{"formula": "HfF4 (amorphous)", "case": "ligand transfer F* + B(CH3)3 → CH3* + BF(CH3)2, which hands CH3 to a top Hf atom (originally bonded to 6 F), surface unit cell of 1.39 nm²", "xc": "ωB97M-V//r2SCAN+rVV10", "remark": "r2SCAN+rVV10 missed its lab check on barriers; a lower path may exist; one site of one small amorphous model", "activation barrier (from the adsorbed state) [eV]": 0.58, "transition-state energy (relative to the separated reactants) [eV]": 0.16, "reverse barrier (from the adsorbed products) [eV]": 0.15, "overall barrier (largest rise from any state to a later one, desorption included) [eV]": 1.12}
{"formula": "V-doped 4H-SiC (P6₃mc, 1.3×10²¹ cm⁻³, 2.78% of Si sites substituted)", "case": "neutral dopants periodically arranged on quasi-cubic sites (4 C neighbors, C_s symmetry), undoped lattice constants from r2SCAN, SOC omitted", "xc": "TASK on r2SCAN geometries", "remark": "not checked against measurements; another form is close in energy, and other methods may prefer it", "calculated mean energy of the lowest majority-spin V d level in the gap (above the valence band edge) [eV]": 1.30, "calculated bottom of the lowest majority-spin V d level in the gap (above the valence band edge) [eV]": 1.22, "calculated top of the lowest majority-spin V d level in the gap (above the valence band edge) [eV]": 1.37, "filling of the lowest majority-spin V d level in the gap [%]": 100, "share on V of the lowest majority-spin V d level in the gap [%]": 82}
{"formula": "B1 lead sulfide", "case": "rhodium incorporated on the lead sublattice", "xc": "r2SCAN+rVV10 with HSE06 band edges", "remark": "this method missed its lab check on levels", "zero phonon line (hole capture at charge -2) [eV]": 0.58, "relaxation energy (hole capture at charge -2) [eV]": 0.41, "mean phonon energy (hole capture at charge -2) [meV]": 17, "lower bound on the Huang Rhys factor (hole capture at charge -2)": 24.4, "classical barrier to nonradiative capture (hole capture at charge -2) [eV]": 0.02}
{"formula": "amorphous In-Ga oxide (In:Ga = 3:1)", "case": "In atom (bonded to 6 O; to 5 O without the defect; 2.76 Å from the defect) at interstitial H (charge -1; as a hydroxyl; nearest metals In at 2.5 Å, In at 2.5 Å, In at 2.8 Å, In at 3.0 Å and In at 3.3 Å)", "xc": "HSE06 on r2SCAN geometries", "remark": "such values missed their lab check, which had only other elements; a learned potential made the glass; it may ionize in a larger cell; metals trap two of the electrons, and in HSE06 such forms are almost never as stable as charge +1; includes a lasting rearrangement of the glass", "quadrupole coupling C_Q of ¹¹⁵In [MHz]": -125}